Computed values

| Compound | Case | Functional | Remark | Result |
|---|---|---|---|---|
| Si(100)(2×1) with two F atoms per dimer (one on each Si) | etch step (*Ge)(*Si)SiF2 + HF(g) → (*Ge)SiF3 + *SiH (HF breaking the Si-Si back bond; once the site has reacted with 1 F2; Ge in place of one of the site's Si neighbours), 1.18 nm² cell | transition-state theory on HSE06-D3(BJ)//r2SCAN+rVV10 | r2SCAN+rVV10 missed its lab check on barriers | log₁₀ of the barrier-crossing rate (s⁻¹ per free site) from the gas phase at 25 °C and 1 Torr -17.5; log₁₀ of the barrier-crossing rate (s⁻¹ per free site) from the gas phase at 250 °C and 1 Torr -8.8; log₁₀ of the barrier-crossing rate (s⁻¹ per free site) from the gas phase at 600 °C and 1 Torr -4.0; log base 10 of the per-second reaction rate constant of the adsorbed species at 25 °C -11.3; log base 10 of the per-second reaction rate constant of the adsorbed species at 250 °C -1.2 |
| α-cristobalite SiO2(101) with 4.9 single silanols per nm² | reaction O-AlEt2* + NH2 → O-AlEt(CH2CH2)* + NH3 (hydrogen abstraction by a radical; following O-H* + AlEt3 → O-AlEt2* + C2H6; the grafted Al is bonded to one O and one OH of the surface), 1.63 nm² cell | transition-state theory on r2SCAN+rVV10 | not checked against measurements; depends by tenths of an eV on whether the radical is hydrogen-bonded; depends on whether the radical takes a hydrogen bond | log10 of the barrier-crossing rate in s⁻¹ per vacant site from the gas phase at 300 °C and 1 Torr 5.0; log10 of the barrier-crossing rate in s⁻¹ per vacant site from the gas phase at 400 °C and 1 Torr 4.6; base-10 log of the elementary-step rate constant, in s⁻¹, from the adsorbed initial state at 100 °C 9.0; base-10 log of the elementary-step rate constant, in s⁻¹, from the adsorbed initial state at 200 °C 9.4; base-10 log of the elementary-step rate constant, in s⁻¹, from the adsorbed initial state at 300 °C 9.7; base-10 log of the elementary-step rate constant, in s⁻¹, from the adsorbed initial state at 400 °C 9.9 |